Relaxed structures from a DFT study of an Al vacancy near the interface of Al2O3 on Al0.25Ga0.75N(0001)

They can include metastable forms and reference structures, such as a clean host or a free molecule. Learned potentials proposed many of the starting structures, and made any amorphous part.

A periodic cell (Al141Ga112H8N150O158, charge -2, net moment 1 μB), relaxed in HSE06:
569
Lattice="11.037 11.47 0 -11.92 11.47 0 -0.3357 -0.4538 23.5157" pbc="T T T"
N 0.795 10.095 0.048
N -8.433 12.357 0.019
N -6.348 14.652 0.043
N 5.132 14.658 0.023
N 2.525 4 0.123
N -0.531 4.797 0.121
N -3.638 5.499 0.068
N 2.085 15.478 0.107
N -0.972 16.268 0.121
N -4.081 16.967 0.072
N 0.357 21.564 0.067
N 0.353 1.685 0.209
N 4.709 6.291 0.202
N -4.561 8.597 0.189
N 6.919 8.594 0.182
N 3.944 9.332 0.246
N -0.096 13.158 0.175
N -3.202 13.87 0.157
N 8.28 13.872 0.154
N 4.266 17.763 0.21
N 1.731 7.08 0.265
N -1.443 7.848 0.318
N -7.534 9.331 0.26
N -2.371 10.923 0.321
N 9.112 10.924 0.329
N -5.39 11.636 0.324
N 6.097 11.636 0.294
N 1.29 18.555 0.287
N -1.883 19.316 0.329
Al -6.75 12.931 0.735
Al 4.731 12.931 0.716
Ga -9.742 13.652 0.733
Ga 1.729 13.653 0.712
Ga -4.574 15.19 0.696
Ga 6.9 15.193 0.695
Ga -1.008 3.011 0.761
Ga 1.218 5.262 0.812
Ga -1.911 6.009 0.817
Ga -4.943 6.767 0.789
Al 3.478 7.575 0.839
Ga -8.916 10.625 0.767
Ga 2.555 10.635 0.76
Ga -0.525 11.347 0.808
Ga -1.445 14.474 0.76
Ga -7.605 15.938 0.774
Ga 3.872 15.932 0.775
Ga 0.78 16.723 0.815
Ga -2.352 17.471 0.817
Ga -5.387 18.238 0.788
Ga -0.969 22.812 0.815
Ga 0.354 8.358 0.855
Ga -2.81 9.098 0.908
Ga 8.661 9.096 0.904
Al -5.815 9.837 0.871
Al 5.663 9.845 0.851
Al -3.638 12.188 0.891
Al 7.835 12.192 0.883
Al 3.042 19.044 0.857
Ga -0.09 19.823 0.86
N 4.744 12.87 2.632
N -0.969 2.972 2.71
N 4.308 4.494 2.73
N -4.962 6.802 2.739
N 6.512 6.806 2.741
N 3.387 7.559 2.717
N 5.662 9.901 2.728
N -8.933 10.67 2.726
N 2.542 10.684 2.704
N -0.539 11.384 2.727
N -6.757 12.868 2.676
N -9.772 13.64 2.705
N 1.689 13.653 2.657
N -1.415 14.447 2.706
N -4.531 15.201 2.692
N 6.949 15.201 2.685
N 3.867 15.958 2.727
N 2.951 19.033 2.74
N 1.234 5.301 2.76
N -1.873 6.017 2.764
N 0.391 8.299 2.772
N -2.755 9.094 2.818
N 8.718 9.094 2.818
N -5.824 9.893 2.753
N 10.943 11.373 2.755
N -3.686 12.156 2.763
N 7.798 12.156 2.759
N 0.791 16.777 2.76
N -2.317 17.489 2.768
N -0.055 19.781 2.797
Ga 3.841 9.395 3.295
Al -5.419 11.656 3.344
Al 6.048 11.663 3.335
Al -8.483 12.403 3.342
Ga -6.288 14.668 3.325
Ga 5.185 14.652 3.338
Ga 0.357 1.702 3.359
Ga 2.542 3.981 3.352
Ga -0.537 4.754 3.386
Ga -3.651 5.504 3.364
Ga 4.737 6.296 3.359
Al 1.671 7.055 3.377
Ga -1.4 7.816 3.401
Ga -4.522 8.581 3.413
Ga 6.938 8.592 3.412
Ga -7.613 9.366 3.355
Ga -2.301 10.895 3.413
Ga 9.153 10.895 3.398
Al 2.999 12.429 3.351
Ga -0.074 13.163 3.359
Ga -3.188 13.947 3.359
Ga 8.282 13.951 3.357
Ga 2.1 15.429 3.363
Ga -0.975 16.217 3.386
Ga -4.099 16.979 3.364
Ga 4.306 17.747 3.36
Al 1.234 18.513 3.381
Ga -1.86 19.28 3.388
Ga 0.362 21.588 3.403
Ga 0.807 10.127 3.453
N 3.028 12.61 5.143
N 4.058 9.175 5.193
N -5.415 11.654 5.243
N 6.088 11.659 5.237
N 0.31 1.722 5.317
N -2.692 2.48 5.315
N 2.538 3.973 5.304
N -0.556 4.701 5.344
N -3.67 5.546 5.314
N -6.688 6.319 5.314
N 4.789 6.3 5.317
N 1.652 7.023 5.275
N -1.474 7.807 5.341
N -7.645 9.39 5.304
N -10.657 10.133 5.348
N 0.648 10.064 5.289
N -8.523 12.369 5.259
N -0.136 13.199 5.307
N -3.146 13.955 5.317
N -6.28 14.682 5.283
N 5.236 14.713 5.285
N 2.081 15.488 5.304
N -1.004 16.185 5.344
N -4.118 17.02 5.316
N 1.215 18.522 5.278
N -1.885 19.312 5.338
N -4.499 8.564 5.361
N 7.003 8.564 5.362
N 9.172 10.843 5.351
N -2.345 10.854 5.354
Ga 2.092 2.194 5.948
Al -0.978 2.959 5.949
Ga -4.063 3.742 5.922
Ga 4.315 4.5 5.896
Ga -1.883 6.025 5.926
Al -4.951 6.805 5.91
Al 6.52 6.813 5.914
Ga -8.052 7.579 5.915
Ga 0.339 8.363 5.936
Al -2.738 9.091 5.926
Al 8.739 9.089 5.935
Ga -5.847 9.87 5.913
Ga 5.666 9.907 5.946
Al -8.93 10.633 5.926
Ga -3.64 12.153 5.926
Ga 7.836 12.161 5.926
Ga -6.75 12.899 5.903
Ga 4.69 12.901 5.889
Ga 1.683 13.624 5.924
Al -1.409 14.421 5.943
Ga -4.507 15.206 5.919
Ga 3.87 15.961 5.881
Ga -2.321 17.497 5.923
Ga -0.096 19.803 5.94
Ga -0.094 -0.077 5.965
Ga 1.212 5.257 5.955
Ga 3.388 7.547 5.951
Ga -0.491 11.366 5.953
Ga 0.775 16.731 5.951
N 4.269 4.492 7.839
N -4.947 6.808 7.801
N 6.531 6.808 7.804
N -2.73 9.1 7.83
N 8.757 9.101 7.833
N -8.913 10.609 7.829
N 3.828 15.969 7.832
N -0.057 -0.049 7.925
N 2.057 2.227 7.929
N -0.979 2.904 7.862
N -4.036 3.704 7.879
N 1.25 5.223 7.935
N -1.864 6.006 7.872
N -8.048 7.625 7.872
N 3.432 7.611 7.887
N 0.339 8.303 7.896
N -5.896 9.878 7.864
N 5.595 9.876 7.877
N -0.511 11.424 7.924
N -3.645 12.182 7.889
N 7.844 12.178 7.889
N -6.764 12.917 7.857
N 4.728 12.922 7.854
N 1.614 13.706 7.921
N -1.425 14.38 7.86
N -4.486 15.174 7.874
N 0.805 16.705 7.933
N -2.304 17.486 7.867
N -0.093 19.79 7.891
N 2.578 10.59 8.051
Ga -6.722 6.293 8.408
Ga 4.755 6.299 8.422
Ga -4.514 8.619 8.433
Ga 6.96 8.622 8.444
Ga -6.293 14.706 8.441
Ga 5.181 14.699 8.431
Al 0.328 1.692 8.543
Al -2.732 2.452 8.459
Al 2.57 3.973 8.482
Ga -0.572 4.721 8.505
Ga -3.638 5.523 8.467
Ga 1.67 7.065 8.514
Ga -1.416 7.796 8.5
Al -7.621 9.378 8.467
Al 3.84 9.395 8.488
Ga -10.67 10.097 8.537
Ga 0.844 10.106 8.498
Ga -2.274 10.891 8.489
Ga 9.191 10.891 8.499
Ga -5.418 11.663 8.499
Ga 6.045 11.67 8.505
Ga -8.525 12.393 8.51
Ga 2.944 12.353 8.466
Al -0.1 13.153 8.527
Al -3.169 13.92 8.456
Al 2.129 15.43 8.466
Ga -1.012 16.186 8.499
Ga -4.081 16.996 8.467
Ga 1.238 18.522 8.507
Ga -1.862 19.264 8.505
N -2.699 2.473 10.345
N -6.708 6.282 10.334
N 4.774 6.268 10.344
N -3.143 13.944 10.344
N 2.653 3.978 10.397
N -3.668 5.538 10.42
N -4.541 8.699 10.373
N 6.952 8.693 10.381
N -7.625 9.415 10.367
N 3.891 9.381 10.409
N -2.27 10.887 10.448
N 9.219 10.884 10.45
N -6.315 14.737 10.381
N 5.167 14.746 10.377
N 2.21 15.46 10.389
N -4.107 17.006 10.419
N 0.305 1.683 10.498
N -0.602 4.697 10.481
N 1.695 7.023 10.496
N -1.422 7.755 10.457
N -10.626 10.046 10.505
N 0.828 10.031 10.525
N -5.461 11.675 10.465
N 6.027 11.674 10.476
N -8.552 12.361 10.483
N 2.936 12.387 10.5
N -0.137 13.155 10.495
N -1.046 16.171 10.477
N 1.253 18.501 10.487
N -1.853 19.23 10.456
Ga -4.076 3.718 10.912
Ga 1.233 5.202 10.892
Ga -4.512 15.186 10.916
Ga 0.793 16.667 10.886
Al -1.022 2.934 11.041
Al 4.385 4.558 10.989
Ga -4.973 6.868 10.954
Ga 6.505 6.866 10.959
Ga -7.98 7.596 10.967
Ga 3.5 7.593 10.983
Ga -2.727 9.109 10.992
Ga 8.753 9.107 10.997
Al -5.882 9.907 10.983
Al 5.603 9.901 11.001
Ga -3.635 12.158 11.049
Ga -6.794 12.981 11.025
Ga 4.677 12.986 11.019
Ga 1.653 13.697 11.048
Al -1.456 14.4 11.033
Al 3.942 16.031 10.977
Ga 2.086 2.23 11.063
Ga 0.339 8.263 11.141
Al -8.923 10.601 11.11
Al 2.556 10.603 11.052
Ga 7.84 12.162 11.054
Ga -0.098 19.725 11.143
Ga -1.941 6.013 11.166
Ga -11.978 11.287 11.181
Ga -0.495 11.282 11.171
Ga -2.379 17.479 11.167
H -3.619 12.206 12.591
H 7.911 12.206 12.594
O 1.152 4.984 12.726
O -4.873 7.347 12.723
O 6.604 7.338 12.73
O -6.144 9.904 12.726
O 5.362 9.899 12.748
O 0.7 16.457 12.722
O -7.598 7.48 12.774
O 3.882 7.463 12.79
O -2.407 8.963 12.823
O -4.581 14.841 12.754
O 6.902 14.847 12.753
O -7.186 16.22 12.76
O 4.295 16.234 12.75
O -2.846 20.431 12.824
O -1.068 2.973 12.872
O -8.884 10.789 12.91
O 2.597 10.789 12.894
O -7.176 13.485 12.851
O 4.319 13.496 12.858
O -1.509 14.445 12.868
O 1.882 2.422 12.993
O -2.474 6.111 13.009
O -0.255 10.743 13.005
O 1.448 13.901 12.992
O -2.912 17.586 13.008
O -0.678 22.197 12.992
O 0.23 7.873 13.06
O -0.204 19.348 13.051
Al -3.313 7.648 13.552
Al -6.223 14.849 13.626
Al 5.257 14.859 13.623
Al -3.759 19.119 13.554
Al -2.719 2.847 13.746
Al 0.517 3.552 13.664
Al -6.15 8.289 13.689
Al 5.324 8.284 13.695
Al -3.154 14.318 13.743
Al 0.088 15.007 13.653
Al 3.995 6.028 13.808
Al 0.834 6.37 13.784
Al -7.307 10.73 13.83
Al 4.167 10.723 13.82
Al 3.553 17.507 13.795
Al 0.39 17.839 13.782
Al -0.895 9.206 13.931
Al -1.341 20.665 13.94
Al -8.588 13.626 13.984
Al 2.901 13.627 13.974
Al -10.335 11.152 14.19
Al 1.152 11.154 14.171
O -0.367 5.365 14.608
O -3.22 12.749 14.624
O 8.254 12.75 14.629
O -0.813 16.856 14.615
O 1.967 17.64 14.647
O 2.407 6.159 14.656
Al -2.15 5.705 14.793
O -4.508 8.559 14.753
O 6.971 8.553 14.758
O -6.37 11.865 14.817
O 5.107 11.855 14.817
O 3.714 15.001 14.849
Al -2.59 17.179 14.794
O -6.372 6.778 14.912
O 5.108 6.766 14.925
O -7.229 9.304 14.865
O 4.242 9.297 14.866
O -7.765 14.989 14.853
O -1.898 7.597 14.995
O -8.815 12.156 14.999
O 2.667 12.163 14.995
O -2.893 15.426 15.047
O -2.335 19.076 14.995
O 0.444 0.798 15.066
O -2.451 3.953 15.051
O 0.759 9.657 15.125
O -1.991 10.192 15.119
O 9.485 10.193 15.115
O 0.014 12.274 15.064
O -5.225 14.376 15.087
O 6.254 14.377 15.085
O 0.313 21.121 15.129
Al -1.735 11.915 15.248
Al 9.729 11.915 15.26
O 0.838 3.348 15.399
Al -4.866 12.549 15.432
Al 6.604 12.549 15.43
O 0.391 14.829 15.394
O -3.959 5.844 15.539
O -4.395 17.317 15.542
Al -3.46 9.535 15.834
Al 8.016 9.534 15.836
Al -4.965 7.237 16.004
Al 6.513 7.235 16.009
Al -3.974 4.132 16.184
Al -4.413 15.603 16.183
Al -0.124 4.736 16.328
Al 4.073 12.216 16.348
Al -0.562 16.213 16.326
Al 2.354 6.338 16.425
O -4.204 11.001 16.399
O 7.281 11.003 16.402
Al -7.399 12.218 16.355
Al 1.917 17.812 16.418
Al 0.552 1.926 16.558
Al -7.448 9.024 16.553
Al 4.027 9.021 16.554
Al 0.114 13.401 16.551
Al -7.56 15.321 16.594
Al 3.917 15.323 16.59
O -8.963 8.095 16.728
O 2.51 8.091 16.732
O -1.163 1.276 16.783
O -1.734 5.688 16.823
Al 0.989 9.112 16.769
O -1.603 12.753 16.772
O -2.174 17.163 16.829
Al 0.55 20.576 16.775
O 0.745 6.119 16.891
Al -1.838 7.468 16.908
O 0.308 17.599 16.888
Al -2.277 18.942 16.912
O -3.495 8.172 16.982
O -5.76 12.795 17.033
O 5.715 12.795 17.031
O -3.933 19.644 16.986
O -8.095 13.727 17.144
O 3.383 13.73 17.142
O -6.168 7.944 17.22
O 5.31 7.942 17.223
O -5.984 15.876 17.239
O 5.494 15.878 17.237
O 3.275 5.106 17.292
O -0.671 8.769 17.299
O -7.525 10.655 17.297
O 3.954 10.653 17.295
O 2.835 16.581 17.286
O -1.111 20.243 17.303
O -0.647 14.88 17.55
O -0.206 3.403 17.552
O -2.984 3.697 17.668
O -3.424 15.168 17.666
Al -4.748 11.744 17.923
Al 6.728 11.747 17.923
Al -2.301 13.851 17.945
Al -1.864 2.379 17.952
O -10.411 12.79 17.997
O 1.063 12.797 17.996
O -9.913 9.801 18.363
O 1.563 9.804 18.357
Al -2.399 5.241 18.558
O -3.427 12.569 18.638
O 8.049 12.567 18.645
Al -2.839 16.71 18.559
Al -8.65 13.704 18.822
Al 2.835 13.709 18.825
O -1.757 7.115 18.862
Al -6.415 7.584 18.942
Al 5.063 7.582 18.945
O -2.194 18.594 18.868
Al -1.202 9.205 18.975
Al -1.642 20.671 18.98
O -5.577 10.703 19.085
O 5.903 10.7 19.082
Al -10.4 11.382 19.102
Al 1.078 11.385 19.096
Al -6.031 16.014 19.061
Al 5.448 16.018 19.059
O 2.102 3.587 19.214
Al 2.926 5.216 19.246
O -2.801 10.016 19.208
O 8.683 10.015 19.216
Al -7.397 10.567 19.214
Al 4.081 10.567 19.209
O -0.638 10.92 19.179
O 1.663 15.064 19.211
Al 2.486 16.691 19.243
O -1.076 22.388 19.188
Al 0.273 3.365 19.337
O 4.648 5.918 19.302
O -7.741 8.731 19.26
O 3.737 8.728 19.254
Al -0.166 14.836 19.333
O 4.206 17.392 19.295
O 1.686 6.56 19.362
O 1.244 18.034 19.363
O -0.924 2.059 19.483
O -0.834 4.843 19.486
Al 1.94 8.366 19.522
O -8.524 11.992 19.47
O 2.957 11.994 19.461
O -1.366 13.532 19.478
O -7.137 14.663 19.537
O 4.345 14.669 19.534
O -1.277 16.316 19.488
Al 1.501 19.836 19.532
O -3.948 5.118 19.575
Al -2.077 11.861 19.563
Al 9.402 11.858 19.567
O -4.39 16.586 19.576
Al -0.187 6.57 19.688
Al -4.373 9.6 19.726
Al 7.107 9.6 19.724
Al -0.627 18.042 19.694
O -4.994 8.014 19.809
O 6.488 8.012 19.808
O 0.116 8.423 19.949
O -0.322 19.897 19.96
O -10.339 11.122 21.02
O 1.14 11.123 21.005
O 0.541 3.533 21.218
O 3.044 5.031 21.173
O -7.502 10.527 21.19
O 3.977 10.526 21.177
O -5.212 13.478 21.224
O 6.271 13.482 21.216
O 0.1 15.006 21.212
O 2.603 16.511 21.169
O -9.434 8.59 21.349
O 2.044 8.59 21.337
O -2.644 11.995 21.285
O 8.839 11.995 21.291
O -0.678 6.283 21.45
O -8.524 13.668 21.427
O 2.954 13.674 21.41
Al -6.701 14.326 21.432
Al 4.78 14.33 21.433
O -6.132 16.15 21.42
O 5.346 16.158 21.417
O -2.547 3.768 21.477
Al -3.894 5.047 21.523
O -4.253 9.674 21.494
O 7.232 9.67 21.493
Al 2.735 11.844 21.546
O -2.989 15.235 21.48
Al -4.334 16.513 21.524
O -1.115 17.754 21.456
O -3.471 6.845 21.603
O -6.665 7.558 21.6
O 4.814 7.556 21.593
O -1.468 9.196 21.606
Al 0.47 9.521 21.628
Al -8.743 11.842 21.556
O -3.909 18.31 21.605
O -1.904 20.664 21.623
Al 0.029 20.987 21.635
Al -0.892 4.466 21.727
Al 1.794 15.029 21.747
Al -1.332 15.933 21.728
Al 2.233 3.554 21.758
Al -4.863 7.992 21.764
Al 6.617 7.989 21.759
Al -3.597 13.507 21.782
Al 7.883 13.511 21.779
Al 4.463 5.811 21.855
Al -7.814 8.922 21.912
Al 3.661 8.924 21.902
Al 4.02 17.282 21.863
Al -1.86 7.46 22.013
Al -2.74 10.393 22.025
Al 8.74 10.392 22.028
Al -2.299 18.926 22.02
H 0.01 1.21 22.705
H -0.45 12.685 22.672
H 1.361 6.644 22.762
H -5.693 11.16 22.817
H 5.798 11.161 22.787
H 0.926 18.122 22.784
N 2.71 11.907 23.511
